Computed values

Within r2SCAN meta-GGA, the (101̄0) face of hexagonal Ti₆ZnTe₂ (P6̄2m) (18.3 Å thick film) is found to have a surface energy γ of 1.4 J m-2.
The (110) face of cubic TaMoNiAl (F4̄3m) (8.7 Å thick film) was studied in vdW-DF3-opt2, where its DOS within ~0.2 eV of EF equals 0.794 states/eV per atom.
Within r2SCAN+SOC, neutral antisite tantalum on the niobium sublattice in triclinic Ti₂Ta₄Nb (P1̄) (35 atoms per supercell, pure elements as reference) (remark: doubtful: it includes the strain energy of another functional's geometry) is found to have a defect formation energy of 0.1 eV.
Neutral nitrogen at an interstitial site in cubic LaPt₄Zn (F4̄3m) (24 atoms per supercell, pure elements as reference) was studied in r2SCAN+SOC (remark: doubtful: it includes the strain energy of another functional's geometry), where its defect formation energy equals 1.6 eV.
Substitutional chromium on the vanadium site in monoclinic VP₂O₇ (P2₁) (1/4 substitution) was studied in GGA-PBEsol, where its DOS within ~0.4 eV of EF equals 0.308 states/eV per atom, its spin polarization around the Fermi energy equals 96.15 %, its total spin magnetic moment of the cell equals 5 μB and its highest spin moment of any atom equals 2.283 μB.
An ultrathin sheet of rhombohedral In₂S₂Se (R3̄m) (2L) was studied in GGA-PBEsol (remark: doubtful: the cells may differ in a second way, such as a distortion that only some of them made, so their differences needn't come from the stated change), where its EA equals 5.4 eV.
The (010) face of monoclinic Ag₂HgSiSe₃Te (Cm) (8.3 Å thick film) was studied in mBEEF, where its valence band maximum below the vacuum level equals 6.1 eV.
A neutral missing nickel atom (site 1 of 3) in orthorhombic PtNi₆AgAl₈ (Cmmm) (32 atoms per supercell, pure elements as reference) was studied in GAM (remark: doubtful: it includes the strain energy of another functional's geometry), where its defect formation energy equals 2.5 eV.